DFT results

formula & space group & case & method & remark & result \\
\hline
cubic LaRu & Pm-3m, no. 221 & - & rev-vdW-DF2 & without LO-TO splitting & maximum zone-center phonon frequency (no LO-TO splitting) 108 cm⁻¹ \\
orthorhombic LiGaSSe & I212121, no. 24 & - & PBEsol & without LO-TO splitting & maximum zone-center phonon frequency (no LO-TO splitting) 372 cm⁻¹ \\
rhombohedral Ni5Sn & R32, no. 155 & - & PBEsol & - & atomic volume 11.8 Å³ per atom \\
cubic V2MoRh & Fm-3m, no. 225 & - & PBEsol+SOC & - & DOS within ~0.2 eV of E_F 1.311 states/eV per atom \\
tetragonal Ca3In2O6 & I4/mmm, no. 139 & - & HSE06 & - & E_f -2.17 eV per atom \\
tetragonal Ta2Pd & P4/nmm, no. 129 & at 2 gigapascals & CHGNet 0.3.0 (machine-learned potential) & without LO-TO splitting & maximum zone-center phonon frequency (no LO-TO splitting) 147 cm⁻¹ \\
rhombohedral Sc2PbSb & R-3m, no. 166 & - & MACE-MPA-0 (machine-learned potential) & - & atomic volume 26.0 Å³ per atom \\
MnP-type vanadium monosulfide & - & -1% biaxial strain parallel to (001) & PBEsol & without LO-TO splitting & maximum zone-center phonon frequency (no LO-TO splitting) 418 cm⁻¹ \\